Simulation summary

gaseous Zr(MeCp), name: (methylcyclopentadienyl)zirconium by ωB97X-D3(BJ) (remark: a ground state's spin is unsure) -> distance between the central Zr atom and a coordinating C atom 2.408 Å
gaseous Zr(CH2SiMe3)Cl3⁻, doublet, anion of: trichloro(trimethylsilylmethyl)zirconium by ωB97X-D3(BJ) -> distance between the central Zr atom and a coordinating C atom 2.255 Å, distance between the central Zr atom and a coordinating Cl atom 2.440 Å, smallest carbon–zirconium–chlorine angle 97 °, largest ∠C–Zr–Cl 124 °, Cl-Zr-Cl bond angle (min.) 103 °, widest angle at zirconium between two Zr–Cl bonds 132 °
gaseous ZrCp⁻, triplet, anion of: (cyclopentadienyl)zirconium by ωB97X-D3(BJ) -> distance between the central Zr atom and a coordinating C atom 2.448 Å
gaseous ZrMeF, name: fluoro(methyl)zirconium by ωB97X-D3(BJ) (remark: a ground state's spin is unsure) -> Zr–C distance 2.214 Å, Zr–F distance 1.915 Å, angle subtended at Zr by C and F 123 °